Calculated properties

* TiN in Fm-3m, uniaxial strain εzz, z ⊥ (111), εxx = εyy = εxy = 0: DFT (PBEsol) (remark: past the first instability in r2SCAN) σ_true at 33% tensile strain 94.5 GPa, σ_true at 36% tensile strain 97.4 GPa, σ_true at 39% tensile strain 99.5 GPa, σ_true at 42% tensile strain 100.7 GPa, σ_true at 45% tensile strain 101.2 GPa, σ_true at 48% tensile strain 100.6 GPa
* GaAs in F-43m, uniaxial strain εzz, z ⊥ (111), εxx = εyy = εxy = 0: DFT (PBEsol) (remark: past the first instability in r2SCAN) σ_true at 15% tensile strain 12.5 GPa, σ_true at 18% tensile strain 12.1 GPa
* Al in Fm-3m, in tension along [110], other stresses relaxed: r2SCAN meta-GGA σ_true at 15% tensile strain 6.23 GPa, σ_true at 17.5% tensile strain 5.88 GPa
* Rh in Fm-3m, under a constant hydrostatic pressure of 4 GPa, in tension along [100], other stresses relaxed, stress and strain counted from the hydrostatic state: r2SCAN meta-GGA (remark: run without spin, though a magnetic state lies lower at the highest stress) σ_true at 1% tensile strain 3.43 GPa, σ_true at 2.5% tensile strain 8.37 GPa, σ_true at 5% tensile strain 16.0 GPa, σ_true at 7.5% tensile strain 22.6 GPa, σ_true at 10% tensile strain 28.1 GPa
* Mo in Im-3m, stretched along [111], otherwise unconstrained: RPBE σ_true at 15% tensile strain 23.3 GPa, σ_true at 17.5% tensile strain 25.7 GPa, σ_true at 20% tensile strain 27.7 GPa
* Si in Fd-3m, in tension along [210], other stresses relaxed: r2SCAN meta-GGA σ_true at 1% tensile strain 1.57 GPa, σ_true at 2.5% tensile strain 3.89 GPa, σ_true at 5% tensile strain 7.60 GPa, σ_true at 7.5% tensile strain 11.1 GPa, σ_true at 10% tensile strain 14.1 GPa, σ_true at 12.5% tensile strain 16.8 GPa
* CoAl in Pm-3m, stretched along [111], otherwise unconstrained: r2SCAN meta-GGA (remark: run without spin, though a magnetic state lies lower at the highest stress) σ_true at 15% tensile strain 30.3 GPa, σ_true at 17.5% tensile strain 31.8 GPa, σ_true at 20% tensile strain 32.8 GPa, σ_true at 22.5% tensile strain 33.3 GPa, σ_true at 25% tensile strain 33.5 GPa, σ_true at 27.5% tensile strain 33.5 GPa
* Ru in P63/mmc, in tension along [10-10], other stresses relaxed: r2SCAN meta-GGA σ_true at 15% tensile strain 40.5 GPa, σ_true at 17.5% tensile strain 40.3 GPa, σ_true at 20% tensile strain 38.8 GPa
* CaF2 in Fm-3m, fluorite-type structure, in tension along [100], other stresses relaxed: RPBE (remark: past the first instability in r2SCAN) σ_true at 57.5% tensile strain 31.3 GPa
* W in Im-3m, stretched along [221], otherwise unconstrained: DFT (PBEsol) σ_true at 15% tensile strain 34.7 GPa, σ_true at 17.5% tensile strain 37.9 GPa, σ_true at 20% tensile strain 40.3 GPa, σ_true at 22.5% tensile strain 42.1 GPa, σ_true at 25% tensile strain 43.0 GPa, σ_true at 27.5% tensile strain 42.8 GPa
* NiSi in Pnma, structure type MnP, lattice parameters b < a < c, [010] tensile test under uniaxial stress conditions: DFT (PBEsol) (remark: not well converged with the k-mesh, so an early peak may not be real) σ_true at 15% tensile strain 12.3 GPa, σ_true at 16.4% tensile strain 12.5 GPa, σ_true at 17.5% tensile strain 12.3 GPa, σ_true at 18.8% tensile strain 12.0 GPa, σ_true at 20% tensile strain 11.4 GPa
* AuAl2 in Fm-3m, fluorite-type structure, in tension along [100], other stresses relaxed: r2SCAN meta-GGA σ_true at 15% tensile strain 10.9 GPa
* AlN in P63mc, ordered Ga-for-Al substitution (1 per 2 Al sites), hexagonal wurtzite, P3m1-symmetric AlGaN2 cell with no net charge, containing pure Ga (0001) atomic layers, stretched along [0001], free of lateral and shear stress: RPBE σ_true at 13.5% tensile strain 30.4 GPa, σ_true at 15% tensile strain 30.0 GPa, σ_true at 17.5% tensile strain 24.8 GPa
* GaN in P63mc, ordered Al-for-Ga substitution (1 per 6 Ga sites), wurtzite, charge-neutral Ga5AlN6 supercell, space group P31m, uniaxial tension along [0001], other stress components relaxed: r2SCAN meta-GGA σ_true at 13.6% tensile strain 35.8 GPa, σ_true at 15% tensile strain 35.0 GPa, σ_true at 17.5% tensile strain 26.1 GPa
* C in Fd-3m, in uniaxial strain normal to (100), lateral lattice held: DFT (PBEsol) σ_true at 18% tensile strain 150.6 GPa, σ_true at 21% tensile strain 168.2 GPa, σ_true at 24% tensile strain 183.8 GPa, σ_true at 27% tensile strain 197.6 GPa, σ_true at 30% tensile strain 209.6 GPa
* TaN in P-6m2, WC prototype, uniaxial deformation normal to the (0001) plane, zero transverse strain: RPBE (remark: past the first instability in r2SCAN) σ_true at 33% tensile strain 101.5 GPa, σ_true at 36% tensile strain 99.9 GPa, σ_true at 39% tensile strain 96.7 GPa
* CoSi2 in Fm-3m, fluorite structure, [100] tension at a constant hydrostatic pressure of 4 GPa, other stress components relaxed, stress and strain relative to the hydrostatic state: RPBE (remark: past the first instability in r2SCAN) σ_true at 15% tensile strain 13.9 GPa, σ_true at 17.5% tensile strain 15.7 GPa, σ_true at 20% tensile strain 17.9 GPa, σ_true at 22.5% tensile strain 20.6 GPa, σ_true at 25% tensile strain 23.2 GPa, σ_true at 27.5% tensile strain 25.7 GPa
* LiNbO3 in R3c, LiNbO3 prototype, [2-1-13] tensile loading, all other stresses zero: r2SCAN meta-GGA σ_true at 1% tensile strain 1.78 GPa, σ_true at 2.5% tensile strain 4.26 GPa, σ_true at 5% tensile strain 7.70 GPa, σ_true at 7.5% tensile strain 9.70 GPa, σ_true at 8.8% tensile strain 10.1 GPa, σ_true at 10% tensile strain 9.82 GPa
* Co in P63/mmc, relaxed [2-1-10] tensile loading at a fixed hydrostatic pressure of 8 GPa, with the pressurized crystal as the stress and strain reference: r2SCAN meta-GGA σ_true at 1% tensile strain 2.05 GPa, σ_true at 1.75% tensile strain 3.27 GPa, σ_true at 2.1% tensile strain 3.83 GPa, σ_true at 2.5% tensile strain 4.29 GPa, σ_true at 3.1% tensile strain 4.90 GPa, σ_true at 3.8% tensile strain 5.12 GPa
* TiSi2 in Fddd, C54 cell with b < a < c, [100] tension with full relaxation of lateral and shear stresses: RPBE σ_true at 1% tensile strain 2.83 GPa, σ_true at 2.5% tensile strain 6.63 GPa, σ_true at 5% tensile strain 11.8 GPa, σ_true at 7.5% tensile strain 15.7 GPa, σ_true at 10% tensile strain 18.5 GPa, σ_true at 11.6% tensile strain 19.3 GPa
* Cu in Fm-3m, relaxed [100] tensile loading at a fixed hydrostatic pressure of 4 GPa, with the pressurized crystal as the stress and strain reference: r2SCAN meta-GGA (remark: past the first instability in r2SCAN) σ_true at 40% tensile strain 31.9 GPa, σ_true at 42.5% tensile strain 31.6 GPa, σ_true at 45% tensile strain 31.2 GPa
* GeTe in R3m, polar rhombohedral structure, in tension along [0001], other stresses relaxed: RPBE σ_true at 12.5% tensile strain 0.63 GPa
* SiC in F-43m, stretched along [100], otherwise unconstrained: RPBE σ_true at 30% tensile strain 84.7 GPa, σ_true at 32.5% tensile strain 86.1 GPa, σ_true at 35% tensile strain 85.7 GPa, σ_true at 37.5% tensile strain 84.1 GPa, σ_true at 40% tensile strain 81.2 GPa
* La2O3 in P-3m1, A-type structure, in tension along [10-10], other stresses relaxed: RPBE σ_true at 1% tensile strain 0.44 GPa, σ_true at 2.5% tensile strain 1.05 GPa, σ_true at 5% tensile strain 2.04 GPa, σ_true at 7.5% tensile strain 3.05 GPa, σ_true at 10% tensile strain 4.05 GPa, σ_true at 12.5% tensile strain 5.11 GPa